Task: estimate the r²SCAN result for ScMoN₂ (space group P6₃/mmc).
Answer: mass per unit volume 6.72 g/cm3, energy above the lowest-energy combination of other phases 129 meV atom⁻¹, atomisation energy per atom 6.03 eV per atom and D(E_F) 0.76 per eV per atom

Task: estimate the vdW-DF-cx result for In₂MoS₂ (space group P6̄m2).
Answer: mass per unit volume 6.05 g/cm3, energy above the lowest-energy combination of other phases 63 meV atom⁻¹ and D(E_F) 0.31 per eV per atom

Q: What does r2SCAN+rVV10 give for Sb2Te3 (space group P63mc)?
A: The mass per unit volume is 6.29 g/cm3, the energy above the lowest-energy combination of other phases is -35 meV atom⁻¹ and the atomisation energy per atom is 2.75 eV per atom.
Experiment gives Sb2Te3 (R-3m) a cohesive energy of 2.53 eV per atom (heats of formation). Experiment gives Sb2Te3 (trigonal, R-3m) a density of 6.47 g/cm³.

Q: What does r²SCAN give for KLi2Ba4Ru2H15 (space group P-3m1)?
A: The mass per unit volume is 4.37 g/cm3 and the atomisation energy per atom is 3.05 eV per atom.

Q: What does r²SCAN give for Ca₂OCl₂ (space group Ibam)?
A: The mass per unit volume is 2.60 g/cm3, the energy above the lowest-energy combination of other phases is 39 meV atom⁻¹ and the atomisation energy per atom is 4.83 eV per atom.

Task: estimate the r²SCAN result for HfB2O5 (space group Fdd2).
Answer: mass per unit volume 6.87 g/cm3 and atomisation energy per atom 6.95 eV per atom

Q: What does r²SCAN give for CsCuTe2S2 (space group P212121)?
A: The mass per unit volume is 4.43 g/cm3, the energy above the lowest-energy combination of other phases is 57 meV atom⁻¹ and the atomisation energy per atom is 2.99 eV per atom.

Task: estimate the r²SCAN result for BaNbO2N (space group Pmc21).
Answer: mass per unit volume 6.35 g/cm3, energy above the lowest-energy combination of other phases -48 meV atom⁻¹ and atomisation energy per atom 6.33 eV per atom

Q: What does r2SCAN+rVV10 give for AgHgAsF₆ (space group P312)?
A: The mass per unit volume is 6.19 g/cm3, the energy above the lowest-energy combination of other phases is 67 meV atom⁻¹ and the atomisation energy per atom is 3.20 eV per atom.

Q: What does r²SCAN give for LiRhGeO₄ (space group Imma)?
A: The mass per unit volume is 5.63 g/cm3, the energy above the lowest-energy combination of other phases is -58 meV atom⁻¹ and the atomisation energy per atom is 4.86 eV per atom.
Experiment gives LiRhGeO4 (spinel) a density of 5.55 g/cm³ (X-ray density).

Task: estimate the r²SCAN result for Zr₄Mo₃Re₃Tc₂ (space group Pm).
Answer: mass per unit volume 11.05 g/cm3, energy above the lowest-energy combination of other phases 20 meV atom⁻¹, atomisation energy per atom 6.48 eV per atom and D(E_F) 0.92 per eV per atom

Q: What does r²SCAN give for BaSrAg₄ (space group P6/mmm)?
A: The mass per unit volume is 6.46 g/cm3, the energy above the lowest-energy combination of other phases is 5 meV atom⁻¹, the atomisation energy per atom is 2.83 eV per atom and the D(E_F) is 0.36 per eV per atom.

Task: estimate the r²SCAN result for Mg₂Ti₂XeF₁₄ (space group P1̄).
Answer: mass per unit volume 3.12 g/cm3, energy above the lowest-energy combination of other phases 22 meV atom⁻¹ and atomisation energy per atom 4.55 eV per atom

Q: What does rev-vdW-DF2 give for Ba2Zn (space group I4/mmm)?
A: The mass per unit volume is 4.54 g/cm3, the energy above the lowest-energy combination of other phases is -11 meV atom⁻¹ and the D(E_F) is 1.16 per eV per atom.

Q: What does r²SCAN give for hafnium zirconate (HfZrO₄) (space group P1̄)?
A: The mass per unit volume is 7.92 g/cm3, the energy above the lowest-energy combination of other phases is 0 meV atom⁻¹ and the atomisation energy per atom is 7.67 eV per atom.

Task: estimate the r2SCAN+rVV10 result for YRe₄Si₂ (space group Cmmm).
Answer: mass per unit volume 12.86 g/cm3, energy above the lowest-energy combination of other phases 38 meV atom⁻¹, atomisation energy per atom 7.04 eV per atom and D(E_F) 0.64 per eV per atom

Task: estimate the r2SCAN+rVV10 result for MgMnS₂ (space group Pmn2₁).
Answer: mass per unit volume 2.64 g/cm3, energy above the lowest-energy combination of other phases 73 meV atom⁻¹ and atomisation energy per atom 4.19 eV per atom

Task: estimate the r²SCAN result for marcasite-type osmium diphosphide.
Answer: mass per unit volume 9.44 g/cm3, energy above the lowest-energy combination of other phases -129 meV atom⁻¹ and atomisation energy per atom 5.57 eV per atom
In the lab, OsP2 (Pnnm) shows a density of 9.47 g/cm³ (orthorhombic).

Task: estimate the r2SCAN+U result for Bi₁₇W₃O₃₃ (space group P1).
Answer: mass per unit volume 9.01 g/cm3 and energy above the lowest-energy combination of other phases 53 meV atom⁻¹

Q: What does r²SCAN give for Ti₃VB₄CO (space group R3m)?
A: The mass per unit volume is 4.98 g/cm3, the energy above the lowest-energy combination of other phases is 74 meV atom⁻¹, the atomisation energy per atom is 6.70 eV per atom and the D(E_F) is 0.29 per eV per atom.

Q: What does r²SCAN give for KPbTiTaO6 (space group P4/mmm)?
A: The mass per unit volume is 7.56 g/cm3 and the atomisation energy per atom is 6.05 eV per atom.

Q: What does r2SCAN+rVV10 give for ZrPd₂Be₃ (space group P6/mmm)?
A: The mass per unit volume is 7.00 g/cm3, the energy above the lowest-energy combination of other phases is 59 meV atom⁻¹, the atomisation energy per atom is 4.90 eV per atom and the D(E_F) is 0.64 per eV per atom.

Task: estimate the r²SCAN result for CaMg4HgSi (space group P4/mmm).
Answer: mass per unit volume 3.91 g/cm3, energy above the lowest-energy combination of other phases 171 meV atom⁻¹, atomisation energy per atom 2.16 eV per atom and D(E_F) 0.39 per eV per atom

Task: estimate the r²SCAN result for Li₂Rh₃As (space group P3̄m1).
Answer: mass per unit volume 8.83 g/cm3, energy above the lowest-energy combination of other phases 7 meV atom⁻¹, atomisation energy per atom 4.19 eV per atom and D(E_F) 0.36 per eV per atom

Q: What does r²SCAN give for Heusler Fe₂VSi?
A: The mass per unit volume is 7.10 g/cm3, the energy above the lowest-energy combination of other phases is -20 meV atom⁻¹, the atomisation energy per atom is 5.03 eV per atom and the D(E_F) is 0.36 per eV per atom.

Task: estimate the r2SCAN+rVV10 result for BSeCl (space group P6₃mc).
Answer: mass per unit volume 3.67 g/cm3, energy above the lowest-energy combination of other phases 9 meV atom⁻¹ and atomisation energy per atom 4.06 eV per atom

Task: estimate the r2SCAN+rVV10 result for Tl4CaTe7 (space group P4/mbm) (no spin).
Answer: mass per unit volume 7.62 g/cm3 and atomisation energy per atom 2.86 eV per atom

Q: What does r2SCAN+rVV10 give for MgBe4TeSe4 (space group I-4)?
A: The mass per unit volume is 4.25 g/cm3, the energy above the lowest-energy combination of other phases is 48 meV atom⁻¹ and the atomisation energy per atom is 3.98 eV per atom.

Q: What does r²SCAN give for Ba2Ir2Ge (space group Immm)?
A: The mass per unit volume is 9.76 g/cm3, the energy above the lowest-energy combination of other phases is 184 meV atom⁻¹, the atomisation energy per atom is 4.80 eV per atom and the D(E_F) is 0.66 per eV per atom.

Task: estimate the r²SCAN result for W₂MnCoB₂ (space group Pmn2₁).
Answer: mass per unit volume 13.39 g/cm3, energy above the lowest-energy combination of other phases 51 meV atom⁻¹, atomisation energy per atom 6.39 eV per atom and D(E_F) 0.36 per eV per atom

Task: estimate the r2SCAN+rVV10 result for PbHgS (space group P2₁/m).
Answer: mass per unit volume 8.44 g/cm3, energy above the lowest-energy combination of other phases 149 meV atom⁻¹ and atomisation energy per atom 2.58 eV per atom

Task: estimate the r²SCAN result for RuGaAl (space group Fdd2).
Answer: mass per unit volume 7.94 g/cm3, energy above the lowest-energy combination of other phases -15 meV atom⁻¹ and atomisation energy per atom 4.86 eV per atom